{"formula": "Al4 W1", "sg": "Cmmm", "xc": "r²SCAN", "density [g/cm³]": 5.46, "energy above competing phases [meV/atom]": 435, "cohesive energy [eV/atom]": 4.22, "states at Fermi level [per eV per atom]": 0.67, "measured": "Al4 W1 (Cm): density 6.04 g/cm³ (X-ray)"}
{"formula": "N9 O1 Si5 Y3", "sg": "Pbcm", "xc": "r²SCAN", "density [g/cm³]": 4.26, "energy above competing phases [meV/atom]": -26, "cohesive energy [eV/atom]": 6.30}
{"formula": "Cu2 Te3 Y1", "sg": "C2/m", "xc": "r²SCAN", "density [g/cm³]": 6.01, "energy above competing phases [meV/atom]": 54, "cohesive energy [eV/atom]": 3.82, "states at Fermi level [per eV per atom]": 0.45}
{"formula": "Al6 Fe6 Tb1", "sg": "Immm", "xc": "r²SCAN", "density [g/cm³]": 5.90, "energy above competing phases [meV/atom]": 2, "states at Fermi level [per eV per atom]": 0.45}
{"formula": "Hf4 N3", "sg": "R3̄m", "xc": "GGA-PBEsol", "density [g/cm³]": 13.79, "energy above competing phases [meV/atom]": -2, "states at Fermi level [per eV per atom]": 0.39}
{"formula": "LuSi₂ (lutetium disilicide)", "sg": "Cmcm", "xc": "r²SCAN", "density [g/cm³]": 6.87, "energy above competing phases [meV/atom]": 78, "cohesive energy [eV/atom]": 5.03, "states at Fermi level [per eV per atom]": 0.37, "measured": "LuSi2 (phase not stated): density 7.8 g/cm³ (X-ray)"}
{"formula": "CuCrO₂ (cuprous chromite)", "sg": "P6₃/mmc", "xc": "r2SCAN+U", "density [g/cm³]": 5.60, "energy above competing phases [meV/atom]": -59}
{"formula": "La4 O2 Si1", "sg": "R3̄m", "xc": "r2SCAN+rVV10", "density [g/cm³]": 6.13, "energy above competing phases [meV/atom]": 245, "cohesive energy [eV/atom]": 5.73, "states at Fermi level [per eV per atom]": 0.41}
{"formula": "Cr1 Ta2", "sg": "I4/mmm", "xc": "r2SCAN+rVV10", "density [g/cm³]": 14.57, "energy above competing phases [meV/atom]": 58, "cohesive energy [eV/atom]": 6.75, "states at Fermi level [per eV per atom]": 0.86}
{"formula": "4H-tin(IV) sulfide", "xc": "optB86b-vdW", "density [g/cm³]": 4.38, "energy above competing phases [meV/atom]": -41, "measured": "SnS2 (α): density 4.5 g/cm³"}
{"formula": "Al1 Si1 Te3", "sg": "P3̄1m", "xc": "r2SCAN+D4", "density [g/cm³]": 4.95, "energy above competing phases [meV/atom]": -8}
{"formula": "HoAgTe2", "sg": "P-421m", "xc": "HSEsol", "density [g/cm³]": 7.76, "energy above competing phases [meV/atom]": -10, "measured": "HoAgTe2 (trigonal, CuScS2 type, P3m1): density 7.8 g/cm³ (X-ray)"}